Calculated properties

interstitial Ta in amorphous Ti₄₂Si₈N₅₀, relaxed from the largest voids, mean over sites; r2SCAN meta-GGA (remark: not checked against measurements; a learned potential made the glass); solution energy (against bulk Ta) -0.18 eV
hydrogenated amorphous silicon carbon nitride (SiCN:H) with 39 at.% H (model composition Si₃₆N₂₂C₂₈H₅₄), one CO molecule, at one cell's lowest site, centred 2.78 Å from the nearest atom of the undisturbed glass, closest contact C to H 2.69 Å; PBE0-D3(BJ) on r²SCAN+rVV10 geometries (remark: not checked against measurements; the glass is a bond-switching model; for the intact gas, which may also react with the glass); solution energy (from the free gas, negative if bound) -0.33 eV